[rev-vdW-DF2] BH₂F(ads) on Ru(0001) (remark: this method missed its lab check on binding energies; a bond is so stretched that an adsorbate may be little more than its pieces): harmonic free energy of adsorption at 10 Pa (200 °C) = -1.11 eV, harmonic free energy of adsorption at 10 Pa (300 °C) = -0.88 eV, harmonic free energy of adsorption at 10 Pa (400 °C) = -0.64 eV
[r2SCAN+rVV10//rev-vdW-DF2] Al(acac)(CH3)2 adsorbate on the (110) facet of molybdenum, acac: acetylacetonate (remark: the same calculation in rev-vdW-DF2 missed its lab check on binding energies; some starts fell apart, so it may be short-lived): harmonic free energy of adsorption at 10 Pa (200 °C) = -1.89 eV, harmonic free energy of adsorption at 10 Pa (300 °C) = -1.55 eV, harmonic free energy of adsorption at 10 Pa (400 °C) = -1.22 eV
[optB88-vdW//rev-vdW-DF2] SiBr₄ on Si-terminated hexagonal MoSi₂(101̄1) (remark: the same calculation in rev-vdW-DF2 missed its lab check on binding energies): harmonic free energy of adsorption at 10 Pa (200 °C) = 0.62 eV, harmonic free energy of adsorption at 10 Pa (300 °C) = 0.87 eV, harmonic free energy of adsorption at 10 Pa (400 °C) = 1.12 eV